Q: What does rVV10 give for C$_{13}$H$_6$Se$_{12}$ [P$\bar{1}$, #2]?
A: The formation energy is 0.4 eV per atom.

Task: estimate the DFT-PBEsol result for V$_2$CoNi$_3$ [P4/mmm, #123].
Answer: formation energy -0.1 eV per atom

Q: What does DFT-HSE06 give for Mg$_2$NiAu$_3$Zn$_{10}$ [Cm, #8] (remark: doubtful: it includes the strain energy of another functional's geometry)?
A: The formation energy is -0.2 eV per atom.

Task: estimate the DFT-r2SCAN result for Mg3Cd2BeSe6 [P3m1].
Answer: formation energy -1.1 eV per atom

Q: What does SevenNet-l3i5 (machine-learned potential) give for Lu$_2$SSe$_2$ [C2, #5]?
A: The formation energy is -1.9 eV per atom.

Q: What does RPA@PBEsol give for TaCo3 [I4/mmm] (remark: doubtful: it includes the strain energy of another functional's geometry)?
A: The formation energy is -0.1 eV per atom.

Q: What does r2SCAN+rVV10 give for Mg8TiSi3Se16 [Pm] (remark: doubtful: it includes the strain energy of another functional's geometry)?
A: The formation energy is -1.1 eV per atom.

Task: estimate the MS-B86bl result for TiV$_2$CrN$_4$ [Cmmm, #65] (remark: doubtful: it includes the strain energy of another functional's geometry).
Answer: formation energy -0.9 eV per atom

Task: estimate the SCAN result for MgTiCl$_6$ [R$\bar{3}$, #148] (remark: doubtful: it includes the strain energy of another functional's geometry).
Answer: formation energy -1.9 eV per atom

Task: estimate the PET-OMat-S (machine-learned potential) result for Mg3Y3RhCuZn [P-62m].
Answer: formation energy -0.4 eV per atom

Task: estimate the DFT-PBEsol result for MgHg$_2$Zn$_2$Se$_5$ [C222$_1$, #20].
Answer: formation energy -0.6 eV per atom

Task: estimate the SevenNet-0 (machine-learned potential) result for HfMo$_2$CrN$_4$ [P$\bar{6}$m2, #187] (P$\bar{6}$m2 atomic arrangement with 14% mixed pairs).
Answer: formation energy -0.7 eV per atom

Task: estimate the DFT-r2SCAN result for Nb$_2$AlSn$_3$ [Fdd2, #43].
Answer: formation energy -0.1 eV per atom

Task: estimate the DFT-r2SCAN result for Ir4Hg3Si [I4/mmm].
Answer: formation energy 0.4 eV per atom

Q: What does vdW-DF-cx give for Y$_2$Zn$_2$Tl [P4/mbm, #127] (remark: doubtful: it includes the strain energy of another functional's geometry)?
A: The formation energy is -0.4 eV per atom.

Task: estimate the DFT-PBEsol result for CdNiO$_2$ [Pmmm, #47].
Answer: formation energy -0.7 eV per atom

Task: estimate the r2SCAN+SOC result for SrPdAgAsSb [P4/nmm, #129].
Answer: formation energy -0.6 eV per atom

Q: What does MACE-MPA-0 (machine-learned potential) give for RbZn$_4$P$_3$ [R$\bar{3}$m, #166]?
A: The formation energy is -0.3 eV per atom.

Q: What does PET-OMat-S (machine-learned potential) give for Sc3Ni2Zn [P4/mmm]?
A: The formation energy is -0.5 eV per atom.

Task: estimate the r2SCAN+rVV10 result for Sc6Sn2C [P-3m1] (remark: doubtful: it includes the strain energy of another functional's geometry).
Answer: formation energy -0.7 eV per atom

Task: estimate the DFT-r2SCAN result for PtPdRu$_6$Si$_4$ [Pm, #6].
Answer: formation energy -0.4 eV per atom

Task: estimate the DFT-HSE06 result for Mg3IrAu2 [P4/mmm] (remark: doubtful: it includes the strain energy of another functional's geometry).
Answer: formation energy -0.5 eV per atom

Q: What does AM05 give for Ti$_7$AlN$_2$ [Fm$\bar{3}$m, #225]?
A: The formation energy is -0.9 eV per atom.

Task: estimate the DFT-PBEsol result for Pd$_4$CuIn$_5$ [P3m1, #156].
Answer: formation energy -0.2 eV per atom

Task: estimate the DFT-PBEsol result for Ir$_2$Co$_7$Ni [P3m1, #156].
Answer: formation energy 0.1 eV per atom

Q: What does PET-MAD-S 1.6 (machine-learned potential) give for Ge$_3$Si$_4$C$_3$ [R3m, #160]?
A: The formation energy is 0.5 eV per atom.

Q: What does DFT-r2SCAN give for Hf$_2$Co$_3$Si [P6$_3$/mmc, #194]?
A: The formation energy is -0.5 eV per atom.

Q: What does DFT-PBEsol give for LiAuAl$_2$Se$_4$ [I$\bar{4}$2m, #121]?
A: The formation energy is -0.7 eV per atom.

Q: What does MACE-MPA-0 (machine-learned potential) give for Zr$_4$C$_2$AsSe [P$\bar{6}$m2, #187]?
A: The formation energy is -1.1 eV per atom.

Task: estimate the AM05 result for Li2MgI4 [Cmmm].
Answer: formation energy -1.3 eV per atom

Q: What does DFT-r2SCAN give for Cs$_2$KInF$_4$ [Cm, #8]?
A: The formation energy is -2.6 eV per atom.

Task: estimate the LAK result for In$_2$GaAlAs$_4$ [R3m, #160] (remark: doubtful: it includes the strain energy of another functional's geometry).
Answer: formation energy -0.4 eV per atom